{"compound": "the gas-phase dissociative electron attachment e⁻ + MoO2(OMe)2 → MoO2(OMe)⁻ + OCH3", "method": "r2SCAN-D4//ωB97X-D3(BJ)", "remark": "not checked against measurements", "0 K thermochemical limit for the reaction [eV]": 2.55}
{"compound": "gas-phase ion-pair formation e⁻ + PCl2(NHtBu) → PCl(NHtBu)⁺ + Cl⁻ + e⁻", "method": "ωB97M-V//ωB97X-D3(BJ)", "remark": "not checked against measurements", "0 K thermochemical limit for the reaction [eV]": 6.43}
{"compound": "loss of F⁻ from Mo(SiH3)F5 on gas-phase electron attachment to leave neutral Mo(SiH3)F4", "method": "ωB97M-V//ωB97X-D3(BJ)", "remark": "not checked against measurements", "0 K thermochemical limit for the reaction [eV]": 0.14}
{"compound": "gas-phase dissociative ionization e⁻ + TiCl4(OMe2) → TiCl4 + Me2O⁺ + 2 e⁻", "method": "ωB97M-V//ωB97X-D3(BJ)", "remark": "not checked against measurements", "0 K thermochemical limit for the reaction [eV]": 10.15}